DFT results

* Si(100)-(2×1), with one H on each dimer atom, then modified (H replaced by Br: 5.1 per nm²), recoil ejection of SiBr from the surface, kick along the outward normal to the group SiBr as a whole, which has 3 Si-Si bonds to the surface and whose Si lies 2.08 Å below the highest atom, 1.18 nm² cell at 0 K: r²SCAN (remark: this method missed its lab check on differences between elements' cohesive energies) single-point removal energy of neutral SiBr with no geometry optimization 6.23 eV
* initially bare Rh(111), after adsorbing 8.0 O per nm², 0.75 nm² cell: RPBE//r²SCAN+rVV10 (remark: r2SCAN+rVV10 missed its lab check on level shifts; r2SCAN+rVV10's magnetism here may be an artefact) WF 5.89 eV, ΔΦ relative to the unmodified surface 0.90 eV